First-principles data

A slab model of the (010) surface of CaNiAl (thickness ≈ 8 Å, indices referred to the ordered cell, Pt substituted for the outermost Ni) was studied in DFT-r2SCAN, where its near-Fermi-level density of states (DOS, window half-width ≈ 0.2 eV) equals 0.416 states/eV per atom.